DFT results

YScAsSb (R3m) was studied in r2SCAN+D3(BJ), where its volume equals 24.5 Å³/atom.
CeSF (P4/nmm) was studied in PBEsol+SOC, where its net magnetic moment equals 0.28 μB/atom.
CoFe2Zr3 (P4/mmm) was studied in r²SCAN, where its net magnetic moment equals 0.39 μB/atom.
Al4S4BrClI2 (P1) was studied in PBEsol+D3(BJ) (remark: doubtful: it includes the strain energy of another functional's geometry), where its formation energy equals -1.28 eV/atom.
Within PET-OMat-S (machine-learned potential), GaAl2In3N5P (Cm) is found to have a shear modulus (Hill average) of 54.73 GPa, a Young's modulus (Hill average) of 142.2 GPa, a Poisson's ratio (Hill average) of 0.299, a Vickers hardness (empirical estimate) of 8.264 GPa, a longitudinal speed of sound in a polycrystal of 5.986 km/s and a transverse speed of sound in a polycrystal of 3.207 km/s.
Within DFT-LDA, GaAuPdBa (R3m) (remark: doubtful: it includes the strain energy of another functional's geometry) is found to have a formation energy of -0.61 eV/atom.
CdZnGe2P2As2 (C2) was studied in HSE, where its mean electron effective mass equals 0.08 m_e.
Within BEEF-vdW, GaAlFeTa6 (P-6) is found to have a density of states within about 0.2 eV of the Fermi level of 0.602 states/eV per atom.